HISS predicts that a V_O–S complex near the Al<sub>2</sub>O<sub>3</sub>/cation-terminated In<sub>0.5</sub>Ga<sub>0.5</sub>As(001) interface (0.1 Å into the In0.5Ga0.5As from interface 1, the upper cation-terminated (001) face of In0.5Ga0.5As against Al2O3) (remark: one site in one model; shallow levels aren't counted; includes a wider rearrangement of the stack) has a stable charge across the gap of In0.5Ga0.5As of 0.00 e.